DFT results

ZnCu₁₅ in P4/mmm, No. 123
functional: DFT-r2SCAN
interband ε2 (0.5 eV): 28
interband ε2 (0.75 eV): 7.7
interband ε2 (1 eV): 3.4
interband ε2 (1.25 eV): 1.8
interband ε2 (1.5 eV): 1.1
interband ε2 (2 eV): 6.6

Ga₂PtCo in P4/mmm, No. 123
functional: DFT-r2SCAN
states at the Fermi level: 0.33 per eV per atom

langasite-type Fe₃Sr₃SbSi₂O₁₄
functional: r2SCAN+U shifted to the HSE06 gap
refractive index at 589 nm (across c): 1.83
refractive index at 589 nm (along c): 1.87

RbKS2 in P-62m
functional: r2SCAN+rVV10 shifted to the HSE06 gap
refractive index at long wavelengths: 1.78
electronic permittivity: 3.18
refractive index at 589 nm: 1.83
birefringence at long wavelengths: 0.231
birefringence at 589 nm: 0.258
Abbe number: 22